Computed values

HSE run on ScBiS in P4/nmm (remark: doubtful: it includes the strain energy of another functional's geometry) finished: heat of formation = -1.0 eV atom⁻¹